Computed values

* Ag4Br2I3Cl3 (space group Cm): r²SCAN+D3(BJ) average volume per atom 29 Å^3/atom
* LaAgCuAl3 (space group P-6m2): DFT (LDA) average volume per atom 18 Å^3/atom
* LaScTa2O8 (space group C2): r²SCAN+SOC average volume per atom 12 Å^3/atom
* BiSeBr (space group P2_1/m): HSE06+D3 average volume per atom 33 Å^3/atom